First-principles data

When the (110) facet of Co$_{3}$Ga$_{2}$ in P4/mmm, tetragonal is calculated with r2SCAN, the surface energy is 1.63 J/m2.
We ran r2SCAN+rVV10 on the (332) facet of NaAu$_{4}$F$_{5}$ in I4/m, tetragonal (remark: perhaps lowered by a distortion) and found that its surface energy is 0.37 J/m2.